Computed values

Ti(CH3O)2Br2 + CH3OH → Ti(CH3O)3Br + HBr (gas-phase protonolysis); ωB97X-D3(BJ); reacting Ti-Br bond length in reactant 1 2.36 Å; Mayer bond order (MBO) of the reactive Ti–Br bond in the first reactant 1.02; Hirshfeld stockholder charge of the first reactant's titanium atom 0.49 e; r(H-O) for the reacting bond of reactant 2 0.96 Å; Mayer bond order of the second reactant's reacting hydrogen–oxygen bond 0.98